First-principles data

zinc-blende-type Al₀.₇₅Sc₀.₂₅N alloyed with Ge, with cation-site fractions of 6.25% Ge and 2.08% compensating vacancies, unstressed, disorder represented by a single Al₃₂Sc₁₂Ge₃N₄₈ quasirandom cell | r2SCAN+rVV10 | mean net Bader charge of Al: 2.48 e | mean net Bader charge of Sc: 1.87 e | mean net Bader charge of Ge: 2.02 e | mean net Bader charge of N: -2.25 e
Al₀.₈₃Sc₀.₁₇N (wurtzite), In content 4.17% of cation sites, unstressed, disorder represented by a single Al₃₈Sc₈In₂N₄₈ quasirandom cell | r2SCAN+rVV10 | mean net Bader charge of Al: 2.50 e | mean net Bader charge of In: 1.53 e | mean net Bader charge of Sc: 1.89 e | mean net Bader charge of N: -2.35 e
vacancy-compensated Al-doped Pca2₁ Hf₀.₅Zr₀.₅O₂, Al on 12.5% of cation sites and vacancies on 3.12% of O sites, (111) epitaxial film, 0% biaxial strain, alloy modeled by one Hf₁₄Zr₁₄Al₄O₆₂ SQS | r2SCAN+rVV10 (remark: the polar phase is strongly distorted; a more distorted form of the stress-free polar phase is lower) | mean net Bader charge of Al: 2.59 e | mean net Bader charge of Hf: 2.72 e | mean net Bader charge of Zr: 2.68 e | mean net Bader charge of O: -1.39 e
wurtzite AlN with Y on 8.33% of the cation sites, (0001) film at -3% biaxial strain, one quasi-random Al44Y4N48 cell | r2SCAN+rVV10 | mean net Bader charge of Al: 2.50 e | mean net Bader charge of Y: 1.95 e | mean net Bader charge of N: -2.45 e